At the WC level, Zn2PBr [P-6m2] shows a near-Fermi-level density of states (DOS, window half-width ≈ 0.2 eV) of 0.155 states/eV per atom and a mean Fermi speed of 3.416 10⁵ m/s.

According to PBEsol, orthorhombic Ag3Sn ((010) in-plane biaxial strain of +4.5%, no out-of-plane cell relaxation) has a near-Fermi-level density of states (DOS, window half-width ≈ 0.2 eV) of 0.290 states/eV per atom and a mean biaxial stress (tension positive) of 7.475 GPa.